Computed values

Calculations on an O vacancy with added N near the interface of amorphous HfO2 on amorphous In3GaZn2O8 (2.9 Å into the amorphous In3GaZn2O8 from interface 1) with HISS (remark: one site in one model; includes a wider rearrangement of the stack; a lower structure may be missing; not checked against measurements) yield a N binding energy at fixed charge state q = +2 (free-atom reference, positive = bound) of 1.49 eV and a N binding energy with EF at midgap of a-In3GaZn2O8 (free-atom reference, positive = bound) of 1.62 eV. With RPBE//r2SCAN+rVV10, we obtain for the reaction F(g) → F(surface) on initially bare Si(100), with buckled dimers (p(2×2)), after adsorbing 16.9 F per nm² (1.18 nm² cell) (remark: r2SCAN+rVV10 missed its lab check on metals; a rebuilt layer, which a real surface needn't reach) an average ΔE of reaction over the coverage range from zero to the present coverage of -4.91 eV. Calculations on the (100) surface plane of trimolybdenum silicide (Mo3Si) (space group Pm-3n) (outer planes as cut: Mo2Si/Mo/Mo2Si/Mo at depths of 0.0/1.2/2.4/3.7 Å) with rev-vdW-DF2 (remark: not checked against measurements) yield a vacuum work function of 4.85 eV. Calculations on interstitial H in amorphous In-Ga oxide (In:Ga = 2:1) (180-atom sample no. 2) with DD-PBE0 (remark: a learned potential made the glass; not checked against measurements) yield a (+1/-1) transition level below the conduction band minimum (most stable site for each charge state, hydride only for charge -1) of -0.77 eV and an energy separation EC − ET for the +1/-1 transition between the lowest-energy sites of the two charge states of -0.54 eV. With RPBE//r2SCAN+rVV10, we obtain for the reaction Ga(CH3)3(g) → Ga(CH3)2* + CH3* (dissociative adsorption; Ga(CH3)2 goes to the N rest atom and CH3 to the Al adatom) at an adatom and the nearest rest atom (bare Al and bare N) on clean AlN(000-1)-2×2 with Al adatoms (1.00 nm² cell) (remark: not checked against measurements) an adsorption energy before reaction, E(adsorbed) − E(separated) of -1.39 eV and an energy change on going from the separated reactants to the product of -2.32 eV. With r²SCAN, we obtain for Ga on N's site in wurtzite GaN (space group P63mc) (net spin 3 μB at charge +1 and 2 μB at charge 0) (remark: such values missed their lab check) a PL FWHM (0 K, hole capture, initial charge 0) of 0.37 eV. With r²SCAN, we obtain for Pca2₁ HfO2 with 6.25% La on cation sites, compensated by vacancies on 1.56% of O sites ((111) film at -1% biaxial strain, one quasi-random Hf30La2O63 cell, single domain, axis 1 the long one and 3 along the polarization as counted from fluorite) (remark: not checked against measurements) a clamped-film piezoelectric coefficient d33,f along the film normal of -5.04 pm/V. With HSE06 on r2SCAN geometries, we obtain for an H atom (neighbours Ga at 1.62 Å (which has 3 O), Zn at 1.99 Å (4 O); nearest O at 2.55 and 2.68 Å) at an O vacancy holding one H (charge +1; as H on metal; the missing O was bonded to 2 Ga and 1 Zn; nearest metals Ga at 1.8 Å, Zn at 1.9 Å, Ga at 2.6 Å, Ga at 2.7 Å and Ga at 3.7 Å) in amorphous multicomponent oxide with In, Ga and Zn cations in a mole ratio of 2:1:1 (remark: such values missed their lab check, which had only other elements; a learned potential made the glass) a NQCC C_Q for ²H of 0.058 MHz and an EFG asymmetry parameter η of 0.29. Calculations on a Ga atom (in C4H10Ga; bonded to 2 C, and to 2 O of the surface) of the adsorbed product of the step O-H* + GaEt3 → O-GaEt2* + C2H6 on hydroxylated (0001) slab of wurtzite ZnO (bridging OH: 5.6 nm⁻²) (coverage 0.92 per nm²) with r2SCAN ΔSCF on r2SCAN+rVV10 geometries (remark: its lab check passed, but had no case like this; the slab has an unscreened polarization field; the slab's own field lowers the top's lines by roughly 0.2 eV against the substrate's; its calibration, in a metal, may not carry over; the product may have lower forms) yield a Ga 2p3/2 binding energy (referenced to the vacuum level of the adsorbate-free surface, calibrated to one measured line) of 1119.60 eV. With r2SCAN+rVV10, we obtain for one NO molecule in organosilicate glass (SiCOH) with two methyl groups to three Si (modelled as Si27C18O45H54) (at one cell's lowest site, centred 2.52 Å from the nearest atom of the undisturbed glass, closest contact N to O 2.68 Å, at rest) (remark: the glass is a bond-switching model; the search can miss sites where the gas takes an electron or reacts; a structure isn't fully relaxed) a net Bader charge on the molecule of -0.03 e, a proportion of the isolated molecule's spin that remains localised on it of 0.97, a separation of the bonded atoms in the molecule of 1.167 Å, a displacement of the most displaced atom of the amorphous host of 2.33 Å and a distortion energy of the glass matrix of 0.05 eV. With harmonic transition-state theory on rev-vdW-DF2, we obtain for the reaction BH3* + F* → BH2* + HF* on Ir(111) (remark: this method missed its lab check on barriers) a log₁₀(k1/s⁻¹), forward step, per site with θ = 1 for each adsorbed reactant, T = 200 °C of 8.7, a log₁₀(k1/s⁻¹), forward step, per site with θ = 1 for each adsorbed reactant, T = 300 °C of 9.5, a log₁₀(k1/s⁻¹), forward step, per site with θ = 1 for each adsorbed reactant, T = 400 °C of 10.0 and a log10 of the reverse rate coefficient in s⁻¹ per surface site at 300 °C, for unit coverages of the reacting species of 8.4. Calculations on MeCHO adsorbed on α-cristobalite SiO2(101) with 2.4 OSiMe3 and 2.4 OH per nm² (coverage 0.61 per nm², intact) with rev-vdW-DF2//r2SCAN+rVV10 (remark: not checked against measurements; distant slab atoms move, so it may depend on the cell's size; one of several forms of this termination; at best metastable, as a reacted form is lower in r2SCAN+rVV10) yield an adsorption energy (negative if bound) of -0.63 eV. Calculations on the association of the [Ba(H2O)9]²⁺ and C6H5O7³⁻ ions in water to form [Ba(C6H5O7)(H2O)5]⁻ with loss of 4 H2O (ligand, in any protonation state: citrate) with ωB97M-V/SMD//B3LYP-D4 with 12 explicit outer waters (remark: this method missed its lab check; the method's mean absolute error on like measurements is 1.8 log units) yield a log10 of the complex formation constant at 25 °C of 2.8 and a standard reaction Gibbs energy at 25 °C of -16.2 kJ/mol. With r2SCAN-D4//ωB97X-D3(BJ), we obtain for gaseous HfO (name: hafnium monoxide) (remark: not checked against measurements; includes a large, rough spin-orbit shift) an electron affinity at the fixed neutral geometry of 0.94 eV, an adiabatic electron affinity (EA_a) of 0.99 eV and a VDE (anion) of 1.09 eV. With RPBE//rev-vdW-DF2, we obtain for the reaction Ru(C2H5)Cp(CO)2* → Ru(C2H5)Cp(CO)* + CO* on Ru(10-11) (remark: this method puts whole depositions too far uphill; a bond is so stretched that an adsorbate may be little more than its pieces) a reaction energy for separately adsorbed reactants and products of -1.44 eV. Calculations on Si-Si bond breaking by aqueous HF in the presence of acetic acid for silicon modeled as a Si(SiH3)F2-SiH3 cluster (3 further explicit waters, etchant at 1 mol/L, its parts already together, associative path) with ωB97M-V/SMD//B3LYP-D4 (remark: this method missed its lab check; no saddle was found, so a constrained structure stands in for it) yield a ΔG(TS2, Si–Si cleavage) vs. separated reactants at 25 °C of 73.0 kJ/mol.